According to HSE06-D3//r²SCAN+rVV10, AlMe2Cl adsorbed on bare Ge(100), with buckled dimers (p(2×2)) (associative (non-dissociative) adsorption at 0.78 nm⁻²) (remark: the same calculation in r2SCAN+rVV10 missed its lab check; counts from the monomer, though the vapour can be largely dimers; at best metastable, as a reacted form is lower in r2SCAN+rVV10) has an adsorption energy, defined as E(adsorbate/surface) − E(surface) − E(free adsorbate) of -1.65 eV.
According to ωB97M-V without VV10//ωB97X-D3(BJ), gaseous C5Me5 (name: pentamethylcyclopentadienyl radical) has an electric dipole moment of 0.09 D.
According to LAK + Boltzmann transport with a constant relaxation time, ZrCu2P2 (P-3m1) (r2SCAN structure) (remark: the same calculation in r2SCAN missed its lab check on Hall coefficients for a constant mean free path; the mean Hall coefficient's sign depends on the scattering that is assumed) has a normal Hall coefficient at 295 K (low field along a, negative for n-type conduction) of -4.65 ×10⁻¹⁰ m³/C, an initial slope dρ_H/dB of the ordinary Hall resistivity at 295 K for B ∥ c (negative if electron-like) of 25.3 ×10⁻¹⁰ m³/C and an orientationally averaged weak-field ordinary Hall coefficient at 295 K of 5.33 ×10⁻¹⁰ m³/C.
According to DFT-PBEsol, titanium atoms randomly occupying aluminum lattice sites in trititanium aluminide (Ti₃Al) (P6₃/mmc) (defect-to-lattice-site ratio 6.2:100, corresponding to 25% of the aluminum positions) has a typical nearest-neighbor distance d(Al–Al) of 4.01 Å, a typical nearest-neighbor distance from Al to Ti of 2.81 Å and a typical nearest-neighbor distance d(Ti–Ti) of 2.80 Å.
At the CCSD(T)//PBE0-D3(BJ) level, the gas-phase reaction Ir(iPr-amd)(C2H4)2 → Ir(C2H4)2 + iPr-amd (iPr-amd: N,N'-diisopropylacetamidinato) (remark: not checked against measurements) shows a BDE at 298 K of 354.0 kJ/mol.
At the ωB97M-V//r²SCAN+rVV10 level, the reaction [C2H3O2]* + Hf(OiPr)4 → OiPr* + [C2H3O2]Hf(OiPr)3 (Hf(OiPr)4 = tetraisopropoxohafnium) at a full inhibitor layer of acetic acid (bound by AcOH + OH* → C2H3O2* + H2O; 3.4 per nm²), less one molecule per cell, on amorphous SiO₂ surface bearing 4.1 OH groups per nm² (1.45 nm² supercell) (remark: not checked against measurements; an unconfirmed saddle; one patch of a glass that a learned potential made; the slab has a lower form) shows a transition-state energy relative to the separated reactants of -1.06 eV and an ETS − EIS, with the adsorbed state as initial state (IS) of 0.84 eV.
According to rev-vdW-DF2, Ir(cyclo[CH₂CHCHCHCHCH]) on the Ir(211) surface (remark: this method missed its lab check) has a reaction energy of formation from solid iridium, gaseous CH₄ and gaseous H₂ of 3.95 eV.
At the r²SCAN+rVV10 level, the reaction [C5H6O2]H* + TiCl4 → [C5H6O2]TiCl3* + HCl at a full inhibitor layer of acetylacetone (enol) (bound by Hacac → C5H7O2* + ½ H2; 2.5 per nm²) on bare Ru(0001) (1.57 nm² cell) (remark: not checked against measurements) shows an overall energy change of reaction from isolated reactants to isolated products of 0.08 eV.
According to DFT (LDA), Hf₀.₅Zr₀.₅O₂:(Y,Ta) in the polar Pca2₁ phase, on 6.25% and 6.25% of cation sites respectively (0 GPa, Hf₁₄Zr₁₄Y₂Ta₂O₆₄ quasirandom supercell, single configuration) (remark: not checked against measurements) has an a of 5.202 Å, a unit-cell edge b of 5.007 Å and a lattice constant c of 5.024 Å.
At the B3LYP-D4/C-PCM level, the third transition state in the aqueous cleavage of the Si-O bond of Si(OH)2F-OSi(OH)3 (a cluster model of SiO2) by H2O2 (keeping its O-O bond) (3 further explicit waters, etchant at 1 mol/L, associative path; at this point: Si-O breaks) shows a length of the Si–O bond to the leaving group of 2.246 Å and a modulus of the imaginary frequency ωi of 134 cm⁻¹.
According to r²SCAN+rVV10, the reaction hexyne → C6H9* + H* (by C-H scission, on the surface's metal atoms; hexyne = 3-hexyne) on clean TiN(100) (1.16 nm² supercell) has a net Bader charge of the reacting Ti atom at the TS of 1.87 e, a net Bader charge of the reacting C atom at the TS of 0.09 e and a net Bader charge of the reacting H atom at the TS of -0.33 e.
According to harmonic transition-state theory on rev-vdW-DF2, the decomposition of SiClF₂* into SiF₂* and Cl* over Si/Ti-terminated TiSi₂(131) in the C54 phase (lattice constants ordered a < b < c) (remark: this method missed its lab check on barriers) has a log₁₀ of the forward rate constant kf (s⁻¹) at 200 °C of 12.2, a log₁₀ of the forward rate constant kf (s⁻¹) at 300 °C of 12.2, a log₁₀ of the forward rate constant kf (s⁻¹) at 400 °C of 12.2 and a log10 of the reverse rate constant in s⁻¹ at 300 °C, per site at unit coverages of 7.1.
At the scalar-relativistic LDA level, a single gas-phase pair of neutral Al and Ca atoms (lowest state found, classical two-body scattering using the repulsive portion of V(R), COM collision energy) (remark: not checked against measurements) shows a momentum-transfer cross section at 100 eV of 3.30 Å², a momentum-transfer cross section at 300 eV of 1.73 Å², a momentum-transfer cross section at 1000 eV of 0.752 Å² and a momentum-transfer cross section at 3000 eV of 0.324 Å².
According to ωB97M-V//ωB97X-D3(BJ), gaseous CoH2Cl (name: chlorodihydridocobalt) (remark: a ground state's spin is unsure; a species has a lower, rearranged form; spin-contaminated) has a weight of Co-centered 3d orbitals in the vertical-ionization hole orbital of 91 %, a weight of Cl-centered 3p orbitals in the vertical-ionization hole orbital of 8 % and a root-mean-square radius of the orbital emptied on vertical ionisation of 0.9 Å.
At the scalar-relativistic CCSD(T) level, a single gas-phase pair of neutral He and Mn atoms (pair energy minus the sum of the isolated-atom energies, lowest state found) (remark: not checked against measurements) shows an interaction potential at an internuclear distance of 2 Å of 0.775 eV, an interaction potential at an internuclear distance of 2.2 Å of 0.516 eV, an interaction potential at an internuclear distance of 2.4 Å of 0.337 eV, an interaction potential at an internuclear distance of 2.6 Å of 0.215 eV, an interaction potential at an internuclear distance of 2.8 Å of 0.134 eV and an interaction potential at an internuclear distance of 3 Å of 0.081 eV.
According to harmonic transition-state theory on r²SCAN+rVV10//rev-vdW-DF2, breakdown of CCCCC already adsorbed on molybdenum (110) into CCC* and C2* (remark: the same calculation in rev-vdW-DF2 missed its lab check on barriers) has a log₁₀ of the forward rate constant kf (s⁻¹) at 200 °C of 7.1, a log₁₀ of the forward rate constant kf (s⁻¹) at 300 °C of 8.2, a log₁₀ of the forward rate constant kf (s⁻¹) at 400 °C of 9.0 and a log10 of the reverse rate constant in s⁻¹ at 300 °C, per site at unit coverages of -0.2.